tetragonal CsF$_4$MgRb (No. 107) was studied in r²SCAN, where its mean electron mass equals 0.51 electron masses.

triclinic C$_{16}$H$_{13}$N$_3$ (No. 2) was studied in HSE06, where its calculated band gap equals 2.66 eV.

Within r²SCAN, LiRhF6 (R-3) is found to have a largest spin moment within a sphere of 0.99 μB.

monoclinic MgSe$_3$Si (No. 14) was studied in r2SCAN + spin-orbit coupling, where its valence spin splitting equals 0.00 meV, its valence spin splitting coefficient α equals 0.00 eV Å, its conduction spin splitting equals 0.00 meV and its conduction spin splitting coefficient α equals 0.00 eV Å.

hexagonal Hf$_3$Ir$_2$Sn$_3$ (No. 189) was studied in r²SCAN, where its reflectance (450 nm) equals 53 %, its reflectance (550 nm) equals 54 %, its reflectance (633 nm) equals 55 % and its reflectance (650 nm) equals 56 %.

Ni3In2Se2 (R-3m) was studied in r²SCAN, where its absorption of a small sphere in water (400 to 700 nm) equals 14 μm²/μm³ and its absorption of a small sphere in water (700 to 1350 nm) equals 8.1 μm²/μm³.

Pd6PtCu5 (Cmmm) was studied in r²SCAN, where its states at Fermi level with spin-orbit coupling equals 0.73 per eV per atom.

monoclinic MnO$_6$Sb$_2$Se (No. 15) was studied in r2SCAN+U, where its mean Bader charge (Mn) equals 1.56 e, its mean Bader charge (Sb) equals 1.94 e, its mean Bader charge (O) equals -1.24 e and its mean Bader charge (Se) equals 1.99 e.

cubic IrSbV$_6$ (No. 200) was studied in r²SCAN, where its absorption of a small sphere in water (400 to 700 nm) equals 9.9 μm²/μm³ and its absorption of a small sphere in water (700 to 1350 nm) equals 2.5 μm²/μm³.

tetragonal AuGe$_2$LaMn (No. 119) was studied in r²SCAN, where its magnetisation equals 0.47 T and its spin polarisation at Fermi level equals -37 %.

Within r²SCAN, monoclinic Ca$_2$Ga$_3$Pd$_9$ (No. 15) is found to have an electrons per atom (filled shells, Pd 4d) of 9.4, a band centre from the Fermi level (filled shells, Pd 4d) of -2.94 eV, an electrons per atom (filled shells, Ga 4s) of 1.2, a band centre from the Fermi level (filled shells, Ga 4s) of -6.99 eV, an electrons per atom (filled shells, Ga 4p) of 2.2 and a band centre from the Fermi level (filled shells, Ga 4p) of -3.50 eV.

Ca3In12Sn (P4/mmm) was studied in r²SCAN, where its states at Fermi level with spin-orbit coupling equals 0.46 per eV per atom.

Within r²SCAN, tetragonal La$_6$N$_2$Sn$_3$ (No. 139) is found to have an interband ε2 (3 eV) of 12 and an interband ε2 (5 eV) of 7.5.

Within r2SCAN+rVV10, trigonal H$_4$Mg$_3$O$_5$ (No. 164) is found to have a mean electron mass of 0.47 electron masses.

Within r²SCAN, hexagonal C$_2$InSTa$_4$ (No. 187) is found to have a permittivity at 633 nm (ε1) of -5.1 and a permittivity at 633 nm (ε2) of 16.

Within HSE06, Ca6Au2N3Cl (P-3m1) is found to have a calculated band gap of 1.45 eV.